With r2SCAN ΔSCF on r2SCAN+rVV10 geometries, we obtain for a C atom (bonded to 3 H and Al, and to Hf of the surface; one of 2 alike) of intact adsorbed AlMe3 on hydroxylated m-HfO₂(1̄11) with terminal and bridging OH coverages of 2.3 and 2.3 nm⁻² (adsorbed at an areal density of 0.76/nm²) (remark: its lab check passed, but had no case like this) a core-level C 1s binding energy (from the vacuum level of the adsorbate-free surface, calibrated to one measured line) of 288.13 eV.

With HSE06 ΔSCF on r2SCAN+rVV10 geometries, we obtain for a C atom (bonded to 3 H and Si; C-Si 1.86 Å; one of 2 alike) of intact adsorbed SiMe3(OEt) on dried non-crystalline SiO₂ with strained, surface-exposed Si and free OH at an areal density of 1.4 nm⁻² (adsorbed at an areal density of 0.69/nm²) (remark: its lab check passed, but had no case like this; one small patch, and a learned potential made the glass; the surface is metastable, as it has a lower form) a core-level C 1s binding energy (from the vacuum level of the adsorbate-free surface, calibrated to one measured line) of 290.63 eV.

With PBEsol ΔSCF on r2SCAN+rVV10 geometries, we obtain for a C atom (in C4F5; bonded to 2 F and C) of reacted hexafluorobutadiene (split into C4F5 (on N) and F (on Si)) on amorphous Si₃N₄ with NH₂ and NH surface densities of 4.3 and 4.3 nm⁻², respectively (adsorbed at an areal density of 0.86/nm²) (remark: its lab check passed, but had no case like this; one small patch, and a learned potential made the glass; the surface is metastable, as it has a lower form; other products may be lower; less sure, as electrons probably drifted into a level that the hole pulls down) a core-level C 1s binding energy (from the vacuum level of the adsorbate-free surface, calibrated to one measured line) of 293.48 eV.

With PBEsol ΔSCF on r2SCAN+rVV10 geometries, we obtain for a C atom (in C5HF6O2; bonded to H and 2 C) of reacted hexafluoroacetylacetone (enol) (split into C5HF6O2 (on Mo) and H (on O)) on 0.5 ML O(3-fold hollow)/Mo(110)-(2×1) (adsorbed at an areal density of 0.89/nm²) (remark: its lab check passed, but had no case like this; other products may be lower) a core-level C 1s binding energy (from the Fermi level, calibrated to one measured line) of 284.25 eV.

Calculations on a C atom (bonded to 2 H and C, and to 2 Ru of the surface) of intact adsorbed C2H4 on bare (110) face of RuAl (adsorbed at an areal density of 1.00/nm²) with RPBE ΔSCF on r2SCAN+rVV10 geometries (remark: its lab check passed, but had no case like this) yield a core-level C 1s binding energy (from the Fermi level, calibrated to one measured line) of 284.49 eV.

Calculations on a C atom (bonded to 3 H and C; one of 2 alike) of gaseous isopropoxodimethylgallium (GaMe2(OiPr)) (isolated-molecule calculation) with RPBE ΔSCF on r2SCAN+rVV10 geometries (remark: its lab check passed, but lacked some of these elements) yield a core-level C 1s binding energy (from the vacuum level, calibrated to one measured line) of 290.07 eV and a core-level C 1s binding-energy shift (relative to C bonded to 4 H in gaseous CH4) of -0.77 eV.

Calculations on a C atom (in C10H10ClHf; bonded to H, 2 C and Hf; one of 8 alike) of reacted HfCp2Cl2 (split into C10H10ClHf (on Ru) and Cl (on Ru)) on adsorbate-free Ru (0001) facet (adsorbed at an areal density of 0.99/nm²) with r2SCAN ΔSCF on r2SCAN+rVV10 geometries (remark: its lab check passed, but had no case like this; other products may be lower; a charge-transfer final state, so the main line may lie higher) yield a core-level C 1s binding energy (from the Fermi level, calibrated to one measured line) of 284.78 eV.

Calculations on a C atom (in C6H5S; bonded to H and 2 C, and to W of the surface; C-C 1.44 Å, C-surface W 2.53 Å; one of 2 alike) of reacted PhSH (split into C6H5S (on W) and H (on W)) on adsorbate-free W (110) facet (adsorbed at an areal density of 0.88/nm²) with PBEsol ΔSCF on r2SCAN+rVV10 geometries (remark: its lab check passed, but had no case like this; other products may be lower) yield a core-level C 1s binding energy (from the Fermi level, calibrated to one measured line) of 284.86 eV.

With RPBE ΔSCF on r2SCAN+rVV10 geometries, we obtain for a C atom (bonded to 3 H and N) of gaseous ethylmethylamine (HNEtMe) (isolated-molecule calculation) a core-level C 1s binding energy (from the vacuum level, calibrated to one measured line) of 291.26 eV and a core-level C 1s binding-energy shift (relative to C bonded to 4 H in gaseous CH4) of 0.42 eV.

With r2SCAN ΔSCF on r2SCAN+rVV10 geometries, we obtain for a C atom (in a molecule with no bond to the surface; bonded to H, 2 C and Ru; one of 8 alike) of intact adsorbed Ru(EtCp)2 on bare (110) face of NiAl (adsorbed at an areal density of 1.08/nm²) (remark: its lab check passed, but had no case like this; the hole is probably overscreened in this small cell) a core-level C 1s binding energy (from the Fermi level, calibrated to one measured line) of 284.20 eV.

Calculations on a C atom (bonded to 3 H and N; C-N 1.46 Å) of intact adsorbed SiMe3(NMe2) on Ir(111), with a quarter layer of O in fcc hollows (2×2) (coverage 0.98 per nm²) with r2SCAN ΔSCF on r2SCAN+rVV10 geometries (remark: its lab check passed, but had no case like this; at best metastable, as a reacted form is lower) yield a core-level C 1s binding energy (from the Fermi level, calibrated to one measured line) of 285.29 eV.

Calculations on a C atom (in CH3Al; bonded to 3 H and Al) of reacted AlMe3 (split into CH3Al (on Co) and 2 × CH3 (on Co)) on adsorbate-free Co (0001) facet (adsorbed at an areal density of 1.19/nm²) with RPBE ΔSCF on r2SCAN+rVV10 geometries (remark: its lab check passed, but had no case like this; other products may be lower; the hole is probably overscreened in this small cell) yield a core-level C 1s binding energy (from the Fermi level, calibrated to one measured line) of 283.85 eV.

Calculations on a C atom (in C2H5; bonded to 2 H and C, and to Ge of the surface) of reacted ZnEt2 (split into C2H5Zn (on Ge) and C2H5 (on Ge)) on pristine p(2×2)-reconstructed Ge(100) with buckled dimers (adsorbed at an areal density of 0.78/nm²) with HSE06 ΔSCF on r2SCAN+rVV10 geometries (remark: its lab check passed, but had no case like this; other products may be lower) yield a core-level C 1s binding energy (from the vacuum level of the adsorbate-free surface, calibrated to one measured line) of 288.90 eV.

With RPBE ΔSCF on r2SCAN+rVV10 geometries, we obtain for a C atom (bonded to H, O and C, and to Ti of the surface) of intact adsorbed butanal on bare (100) face of TiN (adsorbed at an areal density of 0.86/nm²) (remark: its lab check passed, but had no case like this) a core-level C 1s binding energy (from the Fermi level, calibrated to one measured line) of 284.49 eV.

Calculations on a C atom (bonded to 3 H and C; one of 2 alike) of intact adsorbed iPrOH on bare amorphous InGaZnO4 (coverage 0.86 per nm²) with r2SCAN ΔSCF on r2SCAN+rVV10 geometries (remark: its lab check passed, but had no case like this; one small patch, and a learned potential made the glass) yield a core-level C 1s binding energy (from the vacuum level of the adsorbate-free surface, calibrated to one measured line) of 290.63 eV.

With HSE06 ΔSCF on r2SCAN+rVV10 geometries, we obtain for a C atom (bonded to 3 H and C; one of 2 alike) of intact adsorbed iPrOH on pristine p(2×2)-reconstructed Si(100) with buckled dimers (adsorbed at an areal density of 0.85/nm²) a core-level C 1s binding energy (from the vacuum level of the adsorbate-free surface, calibrated to one measured line) of 290.53 eV.